{"formula": "WC-type MoN", "xc": "PET-OMAD-S (machine-learned potential)", "remark": "doubtful: it includes the strain energy of another functional's geometry", "energy relative to the NiAs type structure [meV/atom]": 90.36}